Computed values

Task: estimate the PET-OMAD-S (machine-learned potential) result for Si5CGe4 (space group I-4m2).
Answer: lowest ω_opt(Γ) (< 0 if imaginary) 75.44 1/cm

Q: What does GFN1-xTB (tight binding) give for SnGe4Si (space group Imm2) (at 4.5 GPa)?
A: The lowest ω_opt(Γ) (< 0 if imaginary) is 13.73 1/cm.

Task: estimate the PET-OMAD-S+D3(BJ) (machine-learned potential) result for GaOF (space group No. 160) (at 6 GPa).
Answer: lowest ω_opt(Γ) (< 0 if imaginary) 216.0 1/cm

Q: What does GGA-PBEsol give for Mn5As (space group No. 65) (on the lattice of Co5As) (remark: doubtful)?
A: The lowest ω_opt(Γ) (< 0 if imaginary) is 151.8 1/cm.

Task: estimate the r²SCAN+rVV10 result for ScGeSbSe4 (space group R3m).
Answer: lowest ω_opt(Γ) (< 0 if imaginary) 35.65 1/cm

Task: estimate the r²SCAN result for MgCdO2 (space group R3m) (+1.2% biaxial strain in the (0001) plane).
Answer: lowest ω_opt(Γ) (< 0 if imaginary) 93.50 1/cm, Tr(κL)/3 at 300 K 23.78 W/(m·K), phonon thermal conductivity κph in the plane normal to c at 300 K 27.74 W/(m·K) and orientation-averaged phonon thermal conductivity at 300 K for isotopically pure material 25.44 W/(m·K)

Task: estimate the r²SCAN result for MnPd2In (space group Fm-3m).
Answer: lowest ω_opt(Γ) (< 0 if imaginary) 112.7 1/cm

Q: What does MACE-MPA-0 (machine-learned potential) give for V6N (space group P-31m) (on the lattice of Mn6N)?
A: The lowest ω_opt(Γ) (< 0 if imaginary) is -58.09 1/cm.

Q: What does HSE give for HgZn3Se4 (space group No. 160)?
A: The lowest ω_opt(Γ) (< 0 if imaginary) is 27.88 1/cm.

Q: What does Stillinger-Weber (force field) give for Hg3ZnTe4 (space group No. 38) (at 2 GPa)?
A: The lowest ω_opt(Γ) (< 0 if imaginary) is 38.59 1/cm.

Q: What does PET-OMat-S (machine-learned potential) give for Ag2SiS2Te (space group No. 44)?
A: The lowest ω_opt(Γ) (< 0 if imaginary) is 34.42 1/cm, the Tr(κL)/3 at 300 K is 0.741 W/(m·K) and the orientation-averaged phonon thermal conductivity at 300 K for isotopically pure material is 0.747 W/(m·K).

Q: What does PET-OMat-S (machine-learned potential) give for BiAuTe2 (space group No. 166)?
A: The lowest ω_opt(Γ) (< 0 if imaginary) is 35.67 1/cm.

Task: estimate the GGA-PBEsol result for Ti4MoWAl6 (space group C2/m).
Answer: lowest ω_opt(Γ) (< 0 if imaginary) 122.5 1/cm

Task: estimate the r²SCAN result for barium monoaluminate (space group No. 182).
Answer: lowest ω_opt(Γ) (< 0 if imaginary) 61.12 1/cm, mean clamped-ion dielectric constant 2.856, direction-averaged n(0) 1.690 and optical birefringence (extraordinary minus ordinary) 0.010
When BaAl2O4 (P63) is measured, the refractive index is 1.683 (at 589 nm).

Q: What does PET-OMat-S (machine-learned potential) give for Cd3HgTe4 (space group No. 160) (+2.25% uniaxial strain along [1-100])?
A: The lowest ω_opt(Γ) (< 0 if imaginary) is 20.18 1/cm.

Q: What does GGA-PBEsol give for PtNi (space group No. 166)?
A: The lowest ω_opt(Γ) (< 0 if imaginary) is 134.9 1/cm.